First-principles data

LDA on r2SCAN+rVV10 geometries run on the 180° domain wall on (10-10) in wurtzite Al0.250Ga0.750N, the zigzag inversion boundary IDB*, one random arrangement of 216 sites (remark: not checked against measurements) finished: EDW = 326 mJ/m², average domain wall migration barrier per unit area for a one-step advance of a flat wall = 558 mJ/m²
GGA-PBEsol run on the 180° domain wall on (10-10) in wurtzite GaN, the zigzag inversion boundary IDB*, at -3% biaxial strain across the polar axis (remark: not checked against measurements) finished: EDW = 377.2 mJ/m², domain-wall migration barrier per unit area = 693.6 mJ/m², polarization change from one side of the DW to the other = 293.4 μC cm⁻²
r²SCAN run on wurtzite AlP, 180° domain wall, (213̄0) wall plane, kinked IDB*, kink spacing 2½ cells, migrating by kink motion, +3% biaxial strain perpendicular to the polar axis (remark: not checked against measurements) finished: EDW = 184.5 mJ/m², domain-wall migration barrier per unit area = 143.6 mJ/m², polarization change from one side of the DW to the other = 172.9 μC cm⁻²
r2SCAN on r2SCAN+rVV10 geometries run on (010) 180° domain wall in orthorhombic Pca21 Zr₀.₇₅₀Ti₀.₂₅₀O₂, tetragonal distortion of opposite sign in the two domains, polar layers at the same height, Pbca locally, 1 random configuration, cell size 168 sites (remark: not checked against measurements) finished: EDW = 60 mJ/m², mean barrier for the wall to move one step, held flat (with oxygen crossing the cation plane) = 245 mJ/m²
r2SCAN+rVV10 run on (100) 180° domain wall in orthorhombic Pca21 HfO₂, with the tetragonal pattern reversed and the polar layers in register (remark: not checked against measurements) finished: EDW = 283.3 mJ/m², wall-migration barrier for the entire wall advancing one step, each O staying in its own cation tetrahedron = 1023.6 mJ/m², lattice depinning field of a rigid domain wall at 0 K for the path keeping oxygen in its cation tetrahedron = 87 MV/cm, polarisation change across the wall, with oxygen remaining in its cation tetrahedron = 108.0 μC cm⁻², dilation across the domain wall = -4 pm
r2SCAN on r2SCAN+rVV10 geometries run on wurtzite Al₀.₆₆₇Sc₀.₃₃₃N, 180° domain wall, (112̄0) wall plane, armchair inversion domain wall, one random 240-site supercell (remark: not checked against measurements) finished: EDW = 216 mJ/m², average domain wall migration barrier per unit area for a one-step advance of a flat wall = 159 mJ/m²
r2SCAN+rVV10 run on wurtzite ZnO, 180° domain wall, (112̄0) wall plane, {11-20} inversion domain boundary, biaxially strained by -3% in the plane normal to [0001] (remark: not checked against measurements) finished: EDW = 260.5 mJ/m², domain-wall migration barrier per unit area = 200.1 mJ/m², zero-barrier field for rigid domain-wall motion at 0 K = 23 MV/cm, polarization change from one side of the DW to the other = 198.0 μC cm⁻²
GGA-PBEsol run on (110) 180° domain wall in orthorhombic Pca21 ZrO₂, a twin that exchanges a and b, by the operation (b,-a,-c) (remark: not checked against measurements; the cell's two walls differ) finished: EDW = 476.9 mJ/m², wall-migration barrier for the entire wall advancing one step, each O staying in its own cation tetrahedron = 42.7 mJ/m²